Simulation summary

At the RPBE-D3//r2SCAN+rVV10 level, iPrOH adsorbed on 4H-SiC(0001), with one OH on each top Si atom (coverage 1.02 per nm², intact) (remark: not checked against measurements; an idealized termination) shows a ΔE_ads (negative means binding) of -0.47 eV.

According to r2SCAN+rVV10//rev-vdW-DF2, the reaction Co(acac)3(g) + 2 SiH2Cl2(g) → CoSi2(s) + 2 CH3CCH(g) + 3 CH2CO(g) + 3 CO(g) + 7/2 H2(g) + 4 HCl(g) (acac: acetylacetonate) (remark: this method missed its lab check, putting depositions too far uphill) has an E_elec(products) − E_elec(reactants) of 16.71 eV, a reaction free energy ΔG(T = 200 °C, pi = 1 bar for each gas) of 6.16 eV, a reaction free energy ΔG(T = 300 °C, pi = 1 bar for each gas) of 4.28 eV and a reaction free energy ΔG(T = 400 °C, pi = 1 bar for each gas) of 2.41 eV.

At the transition-state theory on HSE06-D3(BJ)//r2SCAN+rVV10 level, the reaction C5H13O2Si* + H* → C3H8 + C2H6O2Si* at a full inhibitor layer of trimethoxy(propyl)silane (bound by Si(nPr)(OMe)3 + H* → SiC5H13O2* + CH4O; 2.8 per nm²) on a-SiO2 with a surface OH coverage of 4.1 per nm² (1.45 nm² cell) (remark: r2SCAN+rVV10 missed its lab check on layers' densities and losses; a higher saddle may lie on the way; one patch of a glass that a learned potential made; the loss may only thin the layer; the slab has a lower form) shows a lg(r_net / s⁻¹) per site, competing pathways excluded, T = 150 °C of -17.9, a lg(r_net / s⁻¹) per site, competing pathways excluded, T = 250 °C of -12.1, a lg(r_net / s⁻¹) per site, competing pathways excluded, T = 350 °C of -8.1 and a lg(r_net / s⁻¹) per site, competing pathways excluded, T = 450 °C of -5.3.

At the DFT-HSE06 level, iron replacing tin in tetragonal rutile SnO2 (charge 0, spin 2, about D2h symmetry, nucleus: O with 3 Sn at 2.05 to 2.07 Å, 3.79 Å from the atom with the most spin, mean of 4 alike) shows a ¹⁷O principal hyperfine coupling constant (smallest in magnitude) of -0.35 MHz, a principal component of A(¹⁷O) with the second-largest magnitude of -0.67 MHz, an oxygen-17 hyperfine interaction tensor eigenvalue farthest from zero of -1.40 MHz and a core-polarisation term of the isotropic ¹⁷O HFCC of 0.16 MHz.

According to ωB97M-V//r2SCAN+rVV10, the ligand transfer F* + AlCl(CH3)2 → CH3* + AlFCl(CH3), which hands CH3 to a top Ga atom (originally bonded to 3 F and 2 O; already with 1 CH3 in place of as many F) on fluorinated β-Ga2O3(010) with 11.6×10¹⁴ F/cm² (1.37 nm² cell) (remark: not checked against measurements; the surface is metastable, as it has a lower form) has an adsorption energy of the unreacted molecule (negative = exothermic) of -2.14 eV and a ΔE from separated reactants to adsorbed products, prior to desorption of -0.80 eV.

At the HSE06-D3(BJ)//r2SCAN+rVV10 level, an inhibitor layer of acetylacetone (enol) (bound by Hacac + OH* → C5H7O2* + H2O) on a-Ta2O5 with a surface OH coverage of 4.7 per nm² (1.27 nm² cell) (remark: r2SCAN+rVV10 missed its lab check on layers' densities and losses; one patch of a glass that a learned potential made; the slab has a lower form) shows a reaction energy per added molecule from 0 to 0.8 per nm² of -0.87 eV, a reaction energy per added molecule from 0.8 to 1.6 per nm² of -0.60 eV, a reaction energy per added molecule from 1.6 to 2.4 per nm² of -0.28 eV, a reaction energy per added molecule from 2.4 to 3.1 per nm² of -0.02 eV and a reaction energy per added molecule from 3.1 to 3.9 per nm² of 0.38 eV.

At the ωB97M-V//PBE0-D3(BJ) level, the gas-phase reaction [CuEt]2 → 2 CuEt (remark: not checked against measurements; unsure, as CCSD(T) disagrees; the dimer is a loose pair) shows a dissociation enthalpy at 298 K of 110.6 kJ mol⁻¹, a Gibbs free energy of reaction at 298 K and 1 bar of 57 kJ mol⁻¹, a Gibbs free energy of reaction at 500 K and 1 bar of 20 kJ mol⁻¹ and a Gibbs free energy of reaction at 700 K and 1 bar of -17 kJ mol⁻¹.

At the PBE0-D3(BJ)/SMD//B3LYP-D4 with no outer waters level, the aqueous conversion of [Zn(H2PO4)(H2O)5]⁺ (octahedral, singlet, ligand bound by 1 phosphoryl O, protonated at phosphoryl O ×2) to [Zn(H2PO4)(H2O)4]⁺ (trigonal bipyramidal, singlet, ligand bound by 1 phosphoryl O, protonated at phosphoryl O ×2) (balanced by liquid water; ligand, in any protonation state: phosphate) (remark: not checked against measurements) shows a ΔG⦵ at 25 °C of 9.0 kJ mol⁻¹.

At the rev-vdW-DF2 level, Zn at the Cu(111)/bilayer graphene coincidence interface (one solute atom per 0.66 nm², matched at 12:13 surface cells, rotated by 16.1°, graphene strained by -1.5% and -1.5%) (remark: not checked against measurements; an idealized interface, with no sites tried inside the graphene) shows a segregation energy at the preferred site with respect to the substitutional position in bulk Cu (negative = exothermic) of -0.19 eV.

At the PBEsol ΔSCF on r2SCAN+rVV10 geometries level, a surface O atom (bonded to 2 Al, and to Zr of the adsorbate; accepting an H bond from O; level with the adsorbate-free surface's top heavy atom) beside the adsorbed product of the step O-H* + ZrCp(NMe2)3 → O-Zr(C5H5)(NMe2)2* + HNMe2 on hydroxylated (0001) surface of α-Al2O3 with a bridging OH density of 15.3 nm⁻² (coverage 0.73 per nm²) (remark: its lab check passed, but had no case like this; the product may have lower forms) shows an O 1s core ionization energy (relative to the vacuum level of the surface with no adsorbate, calibrated using one experimental peak) of 533.50 eV and a XPS chemical shift of O 1s from the substrate component of -0.84 eV.

At the r2SCAN ΔSCF on r2SCAN+rVV10 geometries level, a C atom (bonded to 3 C) of intact adsorbed benzaldehyde on Mo(110)-(2×1) with 0.5 ML of O in threefold hollow sites (coverage 0.89 per nm²) (remark: not checked against measurements) shows a core-level C 1s binding-energy shift (relative to C bonded to 3 C in gaseous benzaldehyde, after adding the adsorbate-free surface's work function) of -1.61 eV, an initial-state part of the C 1s shift (relative to C bonded to 3 C in gaseous benzaldehyde, after adding the adsorbate-free surface's work function) of 0.65 eV and a final-state (screening) part of the C 1s shift (relative to C bonded to 3 C in gaseous benzaldehyde, after adding the adsorbate-free surface's work function) of -2.26 eV.

At the r2SCAN ΔSCF level, vanadium replacing silicon in beta-Si3N4 (P63/m) (charge +1, atom: N with 2 Si at 1.77 Å and 1 V at 1.80 Å, 1.8 Å from the defect) (remark: such values missed their lab check; less sure, as charge may have moved towards the hole) shows a N 1s XPS chemical shift vs. the equivalent site in the defect-free crystal of 0.71 eV, a N 1s BE shift referenced to the mean over N sites in the pristine host of 0.82 eV and a core-hole screening component of the nitrogen 1s XPS chemical shift vs. the same crystallographic site in the defect-free crystal of -0.69 eV.

According to DFT-PBEsol, a CuInP2S6-type monolayer of CuInP2Se6 (in a form with the mobile ion in the middle plane, moved towards the other metal, on the polar form's lattice) (remark: not checked against measurements) has an energy measured from the polar state of 51.49 meV per 10-atom cell.

According to ωB97M-V/SMD//B3LYP-D4, the breaking of the Si-O bond in a cluster model of SiO2, Si(OH)2F-OSi(OH)3, on reaction with OH⁻ in the aqueous phase (1 further explicit water, etchant at 1 mol/L, an alternative to the lowest path found, associative path) (remark: this method missed its lab check; with so few waters the separated reactants lie too high, so the etchant seems too reactive) has a Δ‡G at 25 °C (greatest increase from the reactants or any preceding local minimum) of 48.1 kJ mol⁻¹.

According to RPBE//rev-vdW-DF2, Si-terminated IrSi(011) slab (axes b < a < c) carrying adsorbed BN (remark: the same calculation in rev-vdW-DF2 missed its lab check) has an E_f [BH3(g)/NH3(g)/H2(g) reference] of -0.25 eV.

At the PBEsol ΔSCF on r2SCAN+rVV10 geometries level, an Al atom (in C4H10AlO; bonded to O and C, and to 2 W of the surface) of reacted AlMe2(OiPr) (split into C4H10AlO (on W) and CH3 (on W)) on clean W(110) surface (coverage 0.88 per nm²) (remark: its lab check passed, but had no case like this; its calibration, in a metal, may not carry over; other products may be lower) shows an Al 2p3/2 core-level binding energy (CLBE, Fermi-level reference, aligned to one measured peak) of 72.65 eV.

According to ωB97M-V/C-PCM//B3LYP-D4, the aqueous cleavage of the As-O bond of As(OH)2-OAs(OH)2 (a cluster model of the native oxide of a III-V compound of As) by HF with H3O⁺ (3 further explicit waters, etchant at 1 mol/L, its parts already together, direct path with no adduct) (remark: this method missed its lab check) has a Δ‡G at 25 °C (greatest increase from the reactants or any preceding local minimum) of 57.6 kJ mol⁻¹ and a log10(k_Eyring/s⁻¹) per bond at 25 °C with 1 mol/L pre-associated etchant of 2.7.

According to rev-vdW-DF2, the decomposition step of surface-bound cyclic CH2CH2CH2CH2CH2CH2CHCH to cyclic CH2CH2CH2CHCH2CH2CHCH plus adsorbed H on Rh(211) (remark: not checked against measurements) has a ΔE_rxn (species adsorbed separately) of 0.03 eV.

According to r2SCAN+rVV10, the SnS monolayer (SnS structure type) (at -2% biaxial strain, in a form with the cell's two metals shifted opposite ways, on the polar form's lattice) (remark: not checked against measurements) has a total-energy difference E − E(polar) of 54.07 meV per 4-atom cell.

According to transition-state theory on RPBE with rev-vdW-DF2's prefactor, a single Mn adatom on θ-TaN(0001), with a full layer of NH in the places of the next N (remark: the same calculation in r2SCAN+rVV10 missed its lab check on barriers; an idealized termination) has a site-to-site jump frequency per path along the easiest direction at 25 °C of 13 s⁻¹, a site-to-site jump frequency per path along the easiest direction at 100 °C of 3000 s⁻¹, a site-to-site jump frequency per path along the easiest direction at 250 °C of 1.5e+06 s⁻¹ and a site-to-site jump frequency per path along the easiest direction at 400 °C of 4.6e+07 s⁻¹.

According to r2SCAN molecular dynamics, one impact of a neutral 6.8 eV Xe atom on bare Pt(111) (incident at 30° from the normal, on a line that passes 1.73 Å from Pt at the top and 1.21 Å from Pt at the top, slab at 0 K) (remark: not checked against measurements; one trajectory, not a mean) has an outgoing kinetic energy of the scattered xenon projectile of 2.45 eV, a fraction of incident energy retained by the reflected Xe of 36.1 %, a θf (scattered Xe, from normal) of 47 degrees and a deflection angle of the reflected Xe from its incoming direction of 103 degrees.

At the r2SCAN-D4//ωB97X-D3(BJ) level, the product complex of the gas-phase ligand exchange Nb(CH3O)5 + Al(CH3)3 → Nb(CH3O)4(CH3) + Al(CH3O)(CH3)2 (singlet) (remark: not checked against measurements) shows a H_rel (298 K, separated reactants as zero) of -177.9 kJ mol⁻¹.

According to harmonic transition-state theory on rev-vdW-DF2, the surface dissociation step Ti(NH3)Cl2* + * → Ti(NH3)Cl* + Cl* on N/Ti-terminated TiN(100) (remark: this method missed its lab check on barriers; a lower minimum than the products' lies just after the saddle) has a log₁₀(k_−1/s⁻¹), reverse step, per site with θ = 1 for each reacting adsorbate, T = 300 °C of 12.9.

According to r2SCAN+rVV10 on rescaled rev-vdW-DF2 geometries, B in place of one Ru atom 3.9 Å below the stepped Ru(10-15) surface (remark: the same calculation in rev-vdW-DF2 missed its lab check on pure metals) has a ΔE for host + BH3(g) → host with B in place of one Ru + 3/2 H2(g) + Ru(s) of 1.00 eV.

At the DFT-HSE06 level, Co substitutional at the Pt site of freestanding single-layer 1T-PtS2 (remark: such sites, shapes and spins missed their lab check) shows a total spin magnetisation (q = +1) of 2 μ_B, a nearest-neighbor Co–S distance in charge state +1 of 2.28 Å, a q_Bader(Co), charge state +1 of 0.87 e, a total spin magnetisation (q = 0) of 1 μ_B, a nearest-neighbor Co–S distance in charge state 0 of 2.31 Å and a q_Bader(Co), charge state 0 of 0.94 e.

According to DFT-HSE06, an O vacancy with added H and F near the interface of amorphous HfO2 on amorphous InGa3Zn2O8 (0.7 Å into the amorphous InGa3Zn2O8 from interface 1) (remark: one site in one model; the passivant doesn't stay bonded at the defect; not checked against measurements) has a binding energy (positive if bound) relative to a free H atom and a free F atom (charge 0 before and after) of 6.87 eV.

At the ωB97X-D3(BJ) level, gaseous WSCl3⁺ (singlet, cation of: trichlorosulfidotungsten) shows an internuclear separation R(W–S) of 2.052 Å, a W–Cl interatomic distance (central atom to ligand) of 2.180 Å, an angle Cl-W-Cl of 111 degrees and a chlorine–tungsten–sulfur angle of 107 degrees.

According to optB88-vdW//r2SCAN+rVV10, SiCl4 adsorbed on bare Si0.5Ge0.5(100) slab whose surface dimers are buckled with p(2×2) periodicity (1.22 nm² cell) (remark: not checked against measurements; one random arrangement of the alloy) has an energy of molecular adsorption, with negative values meaning bound of -0.56 eV.

At the LAK on r2SCAN geometries level, an In atom (bonded to 6 O; 3.38 Å from the defect) at interstitial H (charge -1; as a hydroxyl; nearest metals Ga at 2.3 Å, In at 2.4 Å, Zn at 2.7 Å, In at 2.7 Å and Zn at 2.8 Å) in amorphous oxide with a metal composition of In:Ga:Zn = 2:1:2 (remark: such values missed their lab check, which had only other elements; a learned potential made the glass; it may ionize in a larger cell; metals trap two of the electrons, and in HSE06 such forms are almost never as stable as charge +1) shows a ¹¹⁵In quadrupolar coupling constant C_Q of 144 MHz.

According to HSE06 on r2SCAN geometries, In2O3:Zr (Ia-3, 6.25% of In sites, [Zr] = 1.9×10²¹ cm⁻³) (periodic array of neutral dopants, site beside 6 O, at the undoped r2SCAN lattice, site symmetry 2, no spin-orbit coupling) (remark: not checked against measurements; another form is close in energy, and other methods may prefer it) has a dopant-induced energy shift of the lowest-lying state split from the valence-band edge of -0.163 eV, a spectral weight w of the lowest-lying state split from the VB edge of 35 %, an energy shift upon doping of the second-lowest component of the split valence band maximum of -0.067 eV and a spectral weight of the second-lowest VBM-derived level of 54 %.

At the HISS level, a substitutional sulfur dopant in c-Si (net spin 1 μB at charge +1 and 0 μB at charge 0) (remark: such values missed their lab check) shows a Franck–Condon energy EFC in final charge state +1, from the ground-state geometry of initial charge state 0 of 0.02 eV, a Huang–Rhys factor in charge state +1, starting from the geometry of charge state 0 of 0.52, an effective phonon energy ħΩ in charge state +1, along the +1/0 configuration coordinate of 38 meV, a Franck–Condon energy EFC in final charge state 0, from the ground-state geometry of initial charge state +1 of 0.02 eV, a Huang–Rhys factor in charge state 0, starting from the geometry of charge state +1 of 0.51 and an effective phonon energy ħΩ in charge state 0, along the +1/0 configuration coordinate of 37 meV.

At the DFT-r2SCAN level, one added water molecule (whole or as two hydroxyls) in amorphous In-Ga oxide (In:Ga = 1:1) (charge 0, as two hydroxyls, with O bonded to Ga at 1.86 Å, In at 2.14 Å, and O bonded to Ga at 2.01 Å, In at 2.41 Å, In at 2.60 Å) (remark: a learned potential made the glass) shows a highest harmonic wavenumber of the defect with the host atoms frozen of 3667 cm-1 and a Bader charge averaged over those O atoms of -1.30 e.